Simulation summary

With a collision-limit estimate on ωB97M-V//PBE0-D3(BJ), we obtain for the gas-phase reaction LaCp2Cl → LaCp2 + Cl (remark: not checked against measurements) a log10 of an upper bound on the high-pressure rate constant in s⁻¹ (200 °C) of -42.6, a log10 of an upper bound on the high-pressure rate constant in s⁻¹ (300 °C) of -32.2 and a log10 of an upper bound on the high-pressure rate constant in s⁻¹ (400 °C) of -24.9.